First-principles data

According to HSE12s+SOC, the Cu2 Nb1 (11-20) surface [P6/mmm] (10.6 Å film) (remark: doubtful: it includes the strain energy of another functional's geometry) has a surface formation energy of 2.17 J/m².
At the r²SCAN level, the In3 Se1 (10-10) surface [R-3m] (4.5 Å film) shows a surface formation energy of 0.37 J/m².
At the r²SCAN level, the Br1 F2 K1 Pb1 (100) surface [Cmcm] (5.9 Å film) shows a surface formation energy of 0.34 J/m².
At the HISS level, the Ca3 In1 O1 (11-20) surface [P6_3/mmc] (13.7 Å film) (remark: doubtful: it includes the strain energy of another functional's geometry) shows a surface formation energy of 0.87 J/m².
According to HISS, the lithium platinate (010) surface [C2/m] (13.5 Å film) (remark: doubtful: it includes the strain energy of another functional's geometry) has a surface formation energy of 3.79 J/m².
According to DFT-LDA, the Hf1 N1 Zr2 (11-20) surface [R-3m] (9.6 Å film) (remark: doubtful: it includes the strain energy of another functional's geometry) has a surface formation energy of 2.18 J/m².
At the HSE level, the (100) surface of W3Al8 [C2/m] (8.9 Å film) (remark: doubtful: it includes the strain energy of another functional's geometry) shows a surface formation energy of 2.60 J/m².
At the r²SCAN level, the (100) surface of AuSnBi2 [Pmmn] (5.9 Å film) shows a surface formation energy of 0.44 J/m².
At the LDA (VWN) level, the Cu1 Ga1 Y2 (110) surface [Fm-3m] (12.3 Å film) (remark: doubtful: it includes the strain energy of another functional's geometry) shows a surface formation energy of 1.23 J/m².
According to PET-OMAD-S+D3(BJ) (machine-learned potential), the Ag1 As2 (110) surface [P2_1/c] (11.9 Å film) has a surface formation energy of 0.97 J/m².
At the r²SCAN level, the Al3 Pt1 Ta1 Ti1 (110) surface [Amm2] (8.2 Å film) shows a surface formation energy of 2.15 J/m².
According to r2SCAN+SOC, the Ca1 Cu1 Ga1 Pd1 (11-20) surface [R3m] (12.8 Å film) (remark: doubtful: it includes the strain energy of another functional's geometry) has a surface formation energy of 1.15 J/m².
According to SevenNet-0 (machine-learned potential), the Ag1 Cu3 Ru2 (010) surface [Amm2] (6.3 Å film) has a surface formation energy of 1.71 J/m².
At the r²SCAN level, the (110) surface of SrAg2Al2 [P4/nmm] (4.4 Å film) shows a surface formation energy of 0.90 J/m².
At the r²SCAN level, the sodium bifluoride (001) surface [Pnnm] (6.9 Å film) shows a surface formation energy of 0.37 J/m².
According to MACE-MPA-0 (machine-learned potential), the Mg1 P2 Zn2 (11-20) surface [P-3m1] (9.8 Å film) has a surface formation energy of 0.70 J/m².
According to r²SCAN, the (010) surface of SrTlO2Br [P21/m] (4.4 Å film) has a surface formation energy of 0.40 J/m².
At the PET-OMAD-S (machine-learned potential) level, the Mo3 Ta1 (110) surface [Fm-3m] (11.2 Å film) shows a surface formation energy of 3.00 J/m².
At the r²SCAN level, the (110) surface of Sc5GeS4 [I4/m] (11.7 Å film) shows a surface formation energy of 0.93 J/m².
At the r2SCAN+rVV10 level, the Fe8 Zn1 (110) surface [I4/mmm] (11.9 Å film) (remark: doubtful: it includes the strain energy of another functional's geometry) shows a surface formation energy of 2.90 J/m².
At the HSEsol+SOC level, the (11-20) surface of BiGaTeO6 [P312] (10.4 Å film) (remark: doubtful: it includes the strain energy of another functional's geometry) shows a surface formation energy of 1.12 J/m².
At the MACE-MPA-0 (machine-learned potential) level, the Al1 H6 Li1 Rb2 (110) surface [Fm-3m] (5.6 Å film) shows a surface formation energy of 0.34 J/m².
According to r2SCAN+SOC, the (100) surface of ScZr2Au6 [C2/m] (8.6 Å film) (remark: doubtful: it includes the strain energy of another functional's geometry) has a surface formation energy of 1.87 J/m².
According to BEEF-vdW, the (100) surface of Na2InGaSe4 [I-4] (16.8 Å film) (remark: doubtful: it includes the strain energy of another functional's geometry) has a surface formation energy of 0.45 J/m².